Simulation summary

r2SCAN ΔSCF run on amorphous In-Ga-Zn oxide (In:Ga:Zn = 1:1:2), metal with a share of the trapped electrons at an O vacancy holding one H (charge -1; with two electrons trapped on metals) (remark: not checked against measurements; a learned potential made the glass; most sites may ionize in a larger cell; some sites include a lasting rearrangement of the glass; most sites are probably less stable than at charge +1) finished: site-to-site variation (1σ) in the Zn 2p core-level shift across the 14 sites where the atom in question is Zn = 0.27 eV